Q: What does PET-OMAD-S+D3(BJ) (machine-learned potential) give for In3SbPAs in P3m1?
A: The formation energy per atom is -0.05 eV per atom.

Task: estimate the GGA-PBE result for LaCrAsS in P4/nmm (remark: doubtful: it includes the strain energy of another functional's geometry).
Answer: formation energy per atom -1.03 eV per atom

Q: What does LDA give for Pt3S2Se4 in P-3m1 (remark: doubtful: it includes the strain energy of another functional's geometry)?
A: The formation energy per atom is -0.44 eV per atom.

Task: estimate the PET-OMat-S (machine-learned potential) result for CaCrCl5 in C2/c.
Answer: formation energy per atom -1.76 eV per atom

Q: What does GGA-PBE give for MoRu in R-3m?
A: The formation energy per atom is 0.13 eV per atom.

Q: What does GGA-PBE give for SrN2 in I4/mmm?
A: The formation energy per atom is -0.73 eV per atom.

Task: estimate the MACE-MPA-0 (machine-learned potential) result for MgAl2ZrO6 in P4/mmm.
Answer: formation energy per atom -2.78 eV per atom

Task: estimate the MACE-MPA-0 (machine-learned potential) result for RuMo2 in I4/mmm.
Answer: formation energy per atom 0.11 eV per atom

Q: What does r2SCAN+rVV10 give for Ge2ScGaTe5 in P3m1 (remark: doubtful: it includes the strain energy of another functional's geometry)?
A: The formation energy per atom is -0.45 eV per atom.

Q: What does GGA-PBEsol give for Ge9Si in R3m?
A: The formation energy per atom is 0.01 eV per atom.

Q: What does PBE+U give for K3NiCrO4 in Cmcm?
A: The formation energy per atom is -1.54 eV per atom.

Q: What does SevenNet-0 (machine-learned potential) give for Sc5AlN6 in C2/m?
A: The formation energy per atom is -1.80 eV per atom.

Q: What does LAK give for Cs2O6IBr in Cm (remark: doubtful: it includes the strain energy of another functional's geometry)?
A: The formation energy per atom is -1.02 eV per atom.

Task: estimate the SevenNet-0 (machine-learned potential) result for LuGaO3 in Cm.
Answer: formation energy per atom -2.64 eV per atom

Task: estimate the PBE+D2 result for GaBPSb in R3m (remark: doubtful: it includes the strain energy of another functional's geometry).
Answer: formation energy per atom 0.02 eV per atom

Task: estimate the GGA-PBEsol result for Mn3Co3Ni2N2 in P-4m2.
Answer: formation energy per atom -0.14 eV per atom